According to r²SCAN+U, orthorhombic GaTi3O6 (Pmma, No. 51) has a ρ_calc of 4.51 g/cm3, an energy above the convex hull of competing phases of 37 meV/atom and a DOS at the Fermi level of 0.18 per eV per atom.
At the r²SCAN level, tetragonal Zr3Pt4Sb4 (I-42m, No. 121) shows a ρ_calc of 10.02 g/cm3, an energy above the convex hull of competing phases of -111 meV/atom and a cohesive energy of the solid of 5.55 eV atom⁻¹.
At the r²SCAN level, trigonal VCr3MnSn (P3m1, No. 156) shows a ρ_calc of 6.84 g/cm3, an energy above the convex hull of competing phases of 76 meV/atom, a cohesive energy of the solid of 3.61 eV atom⁻¹ and a DOS at the Fermi level of 0.15 per eV per atom.
At the r²SCAN level, orthorhombic SrLa2CuO5 (Pnnm, No. 58) shows a ρ_calc of 5.92 g/cm3, an energy above the convex hull of competing phases of 163 meV/atom and a cohesive energy of the solid of 5.84 eV atom⁻¹.
According to r²SCAN+rVV10, triclinic HfSnWSe6 (P1, No. 1) has a ρ_calc of 6.60 g/cm3, an energy above the convex hull of competing phases of 49 meV/atom and a cohesive energy of the solid of 4.68 eV atom⁻¹.
According to r²SCAN+rVV10, Ni3GeS5 (R-3m) has a ρ_calc of 4.67 g/cm3 and an energy above the convex hull of competing phases of 13 meV/atom.
At the r²SCAN level, BaHf2O5 (C2/m) shows a ρ_calc of 8.35 g/cm3 and a cohesive energy of the solid of 7.29 eV atom⁻¹.
According to r²SCAN, GaCr2VN2 (P-6m2) has a ρ_calc of 6.64 g/cm3, an energy above the convex hull of competing phases of 71 meV/atom, a cohesive energy of the solid of 4.72 eV atom⁻¹ and a DOS at the Fermi level of 0.31 per eV per atom.
At the r²SCAN+U level, orthorhombic ZrTiVO6 (P2_12_12_1, No. 19) shows a ρ_calc of 5.04 g/cm3.
According to r²SCAN, orthorhombic Sc2Ti2O7 (Amm2, No. 38) has a ρ_calc of 3.67 g/cm3 and a cohesive energy of the solid of 6.90 eV atom⁻¹.
At the r²SCAN+rVV10 level, Zn3NiTe5 (P3) shows a ρ_calc of 6.09 g/cm3, an energy above the convex hull of competing phases of 49 meV/atom, a cohesive energy of the solid of 2.89 eV atom⁻¹ and a DOS at the Fermi level of 0.23 per eV per atom.
At the r²SCAN+rVV10 level, orthorhombic Fe3Ir3Ga2B (Fmm2, No. 42) shows a ρ_calc of 12.88 g/cm3, an energy above the convex hull of competing phases of 155 meV/atom, a cohesive energy of the solid of 5.74 eV atom⁻¹ and a DOS at the Fermi level of 0.35 per eV per atom.
According to r²SCAN+rVV10, orthorhombic Mg3O2(SeO3) (Pnma, No. 62) has a ρ_calc of 4.07 g/cm3, an energy above the convex hull of competing phases of 81 meV/atom and a cohesive energy of the solid of 4.77 eV atom⁻¹.
At the r²SCAN+U level, monoclinic K4Fe12O19(OH)2 (C2/m, No. 12) shows a ρ_calc of 3.96 g/cm3 and an energy above the convex hull of competing phases of 42 meV/atom.
At the r²SCAN+rVV10 level, trigonal PdHf2O6 (P321, No. 150) shows a ρ_calc of 8.80 g/cm3, an energy above the convex hull of competing phases of 57 meV/atom and a cohesive energy of the solid of 6.57 eV atom⁻¹.
According to r²SCAN, orthorhombic CaCdSe2 (Pnma, No. 62) has a ρ_calc of 5.22 g/cm3, an energy above the convex hull of competing phases of 86 meV/atom and a cohesive energy of the solid of 3.51 eV atom⁻¹.